DFT results

A neutral missing Cs atom in orthorhombic CsAgF3 (#65) (supercell size: 30 atoms, reference: pure elements) was studied in r²SCAN, where its formation energy E_f equals 5.5 eV.
Cd on the Ga site (next to 4 P) in rhombohedral In5Ga2P6As (#160) (substitution level 1/6) was studied in HSE06, where its calculated widest DOS gap near the Fermi level EF equals 0.941 eV and its calculated gap between the highest occupied and lowest unoccupied levels equals 0.000 eV.
Within ωB97X, monoclinic Cu3AgCd2Ge2Te8 (#5) is found to have a calculated band gap of 4.6 eV.
Within LDA, the (110) face of tetragonal Ni3InAl2 (#123) (4.1 Å thick layer) is found to have an electronic density of states near the Fermi level (within about 0.2 eV) of 0.784 states/eV per atom.
Within r²SCAN+SOC, the (100) face of tetragonal YAu2Ga2 (#129) (6.4 Å thick layer) is found to have a work function φ of 4.3 eV.
Within HSE06, a (100)-oriented film of CaNi2Ga2 (roughly 8 Å in thickness, outermost Ca sites occupied by Eu) (remark: doubtful: the cells may be in different spin or electronic states, so their differences needn't come from the stated change) is found to have an electronic density of states near the Fermi level (within about 0.2 eV) of 0.396 states/eV per atom.
Within r²SCAN, Ge substituting for Ga in Hf5Ga (Cmmm) (1 in 6) is found to have a substitutional energy of -0.1 eV.
Within r²SCAN+D3(BJ)-ATM, the (010) face of monoclinic RbHgF2Br (#11) (4.8 Å thick layer) is found to have a valence band maximum below the vacuum level of 6.3 eV.
A neutral missing Hf atom (next to 3 Hf, 1 Nb and 12 V) in monoclinic Hf3NbV8 (#8) (36 atoms per supercell) was studied in r²SCAN, where its average outward displacement of the defect's nearest neighbors equals 0.100 Å and its maximum change in position of a host atom equals 0.185 Å.
Mn on the Si site in trigonal Ge2Si (#157) (substitution level 1/12) was studied in LDA (remark: doubtful: the moment doesn't fit the electron count, so bands are partly filled on this k-mesh), where its total spin magnetic moment of the cell equals 3.124 μ_B and its maximum spin magnetic moment on a single atom equals 3.120 μ_B.
Within r²SCAN+SOC, a neutral missing Sc atom (next to 7 Ir, 1 Pt and 6 Sc) in orthorhombic Sc6Ir5Pt (#65) (36 atoms per supercell) is found to have an electronic density of states near the Fermi level (within about 0.4 eV) of 0.310 states/eV per atom.
orthorhombic V5Ir (#65) was studied in GGA-PBEsol, where its E_form equals -0.3 eV atom⁻¹.
Within HSE12s, orthorhombic B5N4As (#44) is found to have an electronic density of states near the Fermi level (within about 0.4 eV) of 0.007 states/eV per atom.
Within rev-vdW-DF2, a nanosheet of monoclinic MnRhCl6 (#5) (1 monolayer) is found to have a maximum spin magnetic moment on a single atom of 3.648 μ_B.
tetragonal Co2Pd2Ni (#107) was studied in PBEsol+DMFT, where its largest long-lived d-shell local moment in the paramagnetic state equals 1.475 μ_B, its maximum instantaneous local moment of a d shell equals 1.856 μ_B and its quasiparticle mass enhancement equals 3.516.
Within GGA-PBEsol, rhombohedral NaBaSr3Ta3O12 (#166) is found to have a ⟨ε∞⟩ of 4.651, a long-wavelength refractive index n∞ averaged over polarisation directions of 2.157 and a linear birefringence (e-ray index minus o-ray index) of -0.005.
triclinic Mn10FeOs (#1) was studied in r²SCAN+rVV10, where its electronic density of states near the Fermi level (within about 0.4 eV) equals 1.240 states/eV per atom.
Within HSE06, a neutral Pd-on-Se antisite defect (site 3 of 3) in monoclinic Ta2PdSe6 (#12) (27 atoms per supercell) (remark: doubtful: the average over energy may be far from the value at the Fermi level itself, and can even change the other way) is found to have an electronic density of states near the Fermi level (within about 0.4 eV) of 0.105 states/eV per atom.
orthorhombic HfZrNi2Au (#65) was studied in r²SCAN, where its E_form equals -0.6 eV atom⁻¹.
Pb on the Ge site (site 2 of 3) in monoclinic LaYRh2Ge4 (#12) (substitution level 1/16) was studied in r²SCAN, where its substitutional energy equals 1.1 eV.
Within r²SCAN, In on the Si site in orthorhombic MgCu2SiSe4 (#31) (substitution level 1/4) is found to have a length of lattice vector a of 7.967 Å, a unit-cell parameter b of 6.867 Å, a unit-cell edge length c of 6.575 Å, an average of the 4 shortest interatomic distances from the doping site of 2.570 Å and a change in average atomic volume of 2.374 %.
Within r²SCAN, a neutral missing Ni atom (site 1 of 4) in trigonal Sc3Ni8In (#156) (36 atoms per supercell) is found to have an electronic density of states near the Fermi level (within about 0.4 eV) of 0.780 states/eV per atom.
Within PET-OMat-S (machine-learned potential), orthorhombic Sr2Mg2GaSn (#26) is found to have a shear modulus (VRH average) of 19.70 GPa, a Hill-averaged Young's modulus of 49.22 GPa, a highest Γ-point phonon frequency of the simulation cell of 217.8 cm^-1, a SrMgSn–SrMgGa mixing energy (Pnma endmembers as reference) of 7.783 meV atom⁻¹, a Poisson's ratio from the Hill-averaged bulk and shear moduli of 0.249 and a longitudinal wave velocity of the polycrystalline aggregate of 3.874 km s⁻¹.
Within GGA-PBEsol, the (11-20) surface of Cd4ZnS5 (R3m) (8.1 Å film) is found to have a γ_surf of 0.4 J m⁻².